Simulation summary

- elementary step MoCl$_5$* → MoCl$_4$* + Cl* on NH-covered Mo(110) with 10.7 preadsorbed NH per nm², supercell area of 1.12 nm²: harmonic transition-state theory on optB88-vdW//rev-vdW-DF2 (remark: the same calculation in rev-vdW-DF2 missed its lab check on clean surfaces' barriers; the barrier may be too high, as the path starts above the reactants' lowest state; the layer rearranges into a higher form than its reference, and a lower one may exist; may be too fast, as any rise to the separated fragments isn't counted) log10 of the reaction probability per collision from the gas (300 °C, if the layer doesn't block it) 0.0